DFT-PBEsol gives monoclinic Ni3FeB4 (Pm, #6) an average DOS within approximately ±0.2 eV of the Fermi level of 0.421 states/eV per atom, a spin polarization near the Fermi level of -7.42 % and a largest atomic spin magnetic moment of 0.596 μB.

When Ni (Fm-3m) is measured, the shear modulus is 76 GPa (fcc), the Young's modulus is 205 GPa (fcc, 288 K) and the C11 is 246.5 GPa (cubic, single crystal, 298 K). DFT-PBEsol gives Ni (Fm-3m) an average DOS within approximately ±0.2 eV of the Fermi level of 1.627 states/eV per atom, an average Fermi velocity of 2.962 10⁵ m/s, a spin polarization near the Fermi level of -79.63 %, a G_VRH of 109.8 GPa, a Young's modulus E in the Hill approximation of 283.3 GPa and an elastic tensor component C11 of 315.9 GPa.

DFT-r2SCAN gives rhombohedral BiV3Sb (R-3m, #166) (+1% biaxial strain in the (0001) plane, other dimensions held) an average DOS within approximately ±0.2 eV of the Fermi level of 0.978 states/eV per atom, an E(ε) − E(0) of 2.775 meV/atom and a mean in-plane stress (negative in compression) of 2.453 GPa.

DFT-PBEsol gives La2FeScO6 (P4/mmm) an average DOS within approximately ±0.2 eV of the Fermi level of 0.400 states/eV per atom and a spin polarization near the Fermi level of -77.42 %.

DFT-PBEsol gives trigonal NbHf2N3 (P-3m1, #164) (on the lattice of Hf2ZrN3) an average DOS within approximately ±0.2 eV of the Fermi level of 0.340 states/eV per atom.

WC predicts that orthorhombic MoWTaTi (Cmm2, #35) (+1.6% biaxial strain in the (010) plane) has an average DOS within approximately ±0.2 eV of the Fermi level of 1.105 states/eV per atom, an E(ε) − E(0) of 6.897 meV/atom and a mean in-plane stress (negative in compression) of 4.446 GPa.

DFT-PBEsol predicts that cubic Ga6Ca (Pm-3m, #221) has an average DOS within approximately ±0.2 eV of the Fermi level of 0.233 states/eV per atom.

PW91 predicts that HfSi3C2Ge2 (P3m1) has an average DOS within approximately ±0.2 eV of the Fermi level of 0.274 states/eV per atom.

DFT-r2SCAN gives rhombohedral Ti2ZrHf2N5 (R3m, #160) an average DOS within approximately ±0.2 eV of the Fermi level of 0.326 states/eV per atom.

rVV10 gives cubic germanium(II) telluride (Fm-3m, #225) (on the lattice of MnTe) (remark: doubtful) an average DOS within approximately ±0.2 eV of the Fermi level of 0.047 states/eV per atom.

DFT-PBE predicts that a free-standing 2D crystal of Ti3SeS5 has an average DOS within approximately ±0.2 eV of the Fermi level of 0.182 states/eV per atom.

DFT-PBE gives CoNiIn (P3m1) (+1% biaxial strain in the (0001) plane) an average DOS within approximately ±0.2 eV of the Fermi level of 0.969 states/eV per atom, a spin polarization near the Fermi level of -46.10 % and a largest atomic spin magnetic moment of 1.089 μB.

DFT-PBEsol gives orthorhombic Pt2CoFe (Cmmm, #65) an average DOS within approximately ±0.2 eV of the Fermi level of 0.903 states/eV per atom, an average Fermi velocity of 3.302 10⁵ m/s, a spin polarization near the Fermi level of -59.10 % and a largest atomic spin magnetic moment of 3.087 μB.

DFT-PBE predicts that TaGe (P63/mmc) has an average DOS within approximately ±0.2 eV of the Fermi level of 0.842 states/eV per atom and an average Fermi velocity of 4.082 10⁵ m/s.

DFT-PBE gives MnFePb4 (I422) an average DOS within approximately ±0.2 eV of the Fermi level of 0.731 states/eV per atom, a spin polarization near the Fermi level of -29.55 % and a largest atomic spin magnetic moment of 3.133 μB.

DFT-PBE predicts that monoclinic NiPdRu2Si4 (Pm, #6) (remark: doubtful) has an average DOS within approximately ±0.2 eV of the Fermi level of 0.204 states/eV per atom.

DFT-PBE predicts that monoclinic Sn2Au3Ni3 (Pm, #6) has an average DOS within approximately ±0.2 eV of the Fermi level of 0.551 states/eV per atom.

LDA+SOC predicts that tetragonal LiInO (P4/mmm, #123) (-2.25% biaxial strain in the (001) plane, other dimensions held) has an average DOS within approximately ±0.2 eV of the Fermi level of 0.151 states/eV per atom and an average Fermi velocity of 7.710 10⁵ m/s.

rev-vdW-DF2 predicts that TaMoS4 (P-6m2) has an average DOS within approximately ±0.2 eV of the Fermi level of 0.396 states/eV per atom.

rSCAN predicts that ZrTa2NbN4 (Cmmm) (at 3 GPa) has an average DOS within approximately ±0.2 eV of the Fermi level of 0.368 states/eV per atom.

vdW-DF2 gives Cs (Im-3m) (-0.8% uniaxial strain along [001]) an average DOS within approximately ±0.2 eV of the Fermi level of 0.975 states/eV per atom and an average Fermi velocity of 6.436 10⁵ m/s.

SCAN gives HfTa2ZrSi4 (Pmm2) an average DOS within approximately ±0.2 eV of the Fermi level of 0.399 states/eV per atom.

DFT-PBEsol gives tetragonal rhodium(IV) oxide (I4_1/amd, #141) an average DOS within approximately ±0.2 eV of the Fermi level of 0.734 states/eV per atom and a ΔE relative to the rutile structure of 224.3 meV/atom.

DFT-r2SCAN predicts that orthorhombic CuCoSi2 (Pmc2_1, #26) has an average DOS within approximately ±0.2 eV of the Fermi level of 0.276 states/eV per atom.